First-principles data

DD-PBE0 predicts that Cl on O's site in amorphous In-Ga-Zn oxide (In:Ga:Zn = 1:1:4) (Fermi level at the conduction band minimum, against ½Cl2 and ½O2) (remark: a learned potential made the glass; not checked against measurements) has a root-mean-square deviation of the formation energy from its site average, charge +1 of 0.76 eV.
HISS predicts that interstitial O in amorphous InGaZnO4 of low density (5.53 g/cm³) (Fermi level at the conduction band minimum, against ½O2) (remark: a learned potential made the glass; not checked against measurements, and a related check on crystals missed) has a root-mean-square deviation of the formation energy from its site average, charge -2 of 0.43 eV.
hybrid DFT (HSE06) gives an O vacancy holding one H in amorphous In-W oxide (In:W = 5:1) (Fermi level at the conduction band minimum, against ½O2 and ½H2) (remark: a learned potential made the glass; not checked against measurements; single trapped electrons weren't searched, and may be lower in hybrids) a root-mean-square deviation of the formation energy from its site average, charge +1 of 0.40 eV.
HSE06 (relaxed in HSE06) predicts that hydrogen interstitial (H_i) in a-In-Hf-Zn-O with In:Hf:Zn = 3:1:2 (Fermi energy at E$_{C}$, chemical potential set by ½H$_{2}$) (remark: a learned potential made the glass; not checked against measurements; some of its traps are shallow in r2SCAN, and may ionise in a larger cell) has a root-mean-square deviation of the formation energy from its site average, charge -1 of 0.36 eV.